First-principles data

HSE06 on r2SCAN geometries predicts that an O atom (bonded to 2 In, 1 Ga and 1 Zn; 3.62 Å from the defect) at interstitial H (charge +1; as a hydroxyl; nearest metals Zn at 2.5 Å, Ga at 2.7 Å, In at 2.8 Å, Zn at 2.9 Å and Zn at 3.0 Å) in amorphous InGaZnO4 with a low mass density of 5.53 g cm⁻³ (remark: such values missed their lab check; a learned potential made the glass) has a C_Q (e²qQ/h) of ¹⁷O of 3.58 MHz.
r2SCAN meta-GGA predicts that an O atom (bonded to 2 Ga and 1 Zn; 2.69 Å from the defect) at interstitial H (charge -1; as H on metal; nearest metals In at 1.8 Å, Ga at 2.3 Å, Ga at 2.7 Å, Zn at 2.8 Å and Zn at 3.0 Å) in non-crystalline In–Ga–Zn oxide with [In]:[Ga]:[Zn] = 4:2:3 (remark: such values missed their lab check; a learned potential made the glass; usually not the lowest form at this charge) has a C_Q (e²qQ/h) of ¹⁷O of 5.52 MHz and an EFG asymmetry parameter η of 0.40.
HSE06 on r2SCAN geometries gives an O atom (neighbours Zn at 1.95 Å (which has 4 O), Zn at 1.97 Å (4 O), Zn at 1.99 Å (4 O), Ga at 2.10 Å (4 O); 2.45 Å from the defect) at interstitial H (charge -1; as H on metal; nearest metals Ga at 1.6 Å, Ga at 2.4 Å, Zn at 2.4 Å, Zn at 2.9 Å and In at 3.2 Å) in non-crystalline In–Ga–Zn oxide with [In]:[Ga]:[Zn] = 5:1:6 (remark: such values missed their lab check; a learned potential made the glass; usually not the lowest form at this charge) a C_Q (e²qQ/h) of ¹⁷O of 1.14 MHz and an EFG asymmetry parameter η of 0.74.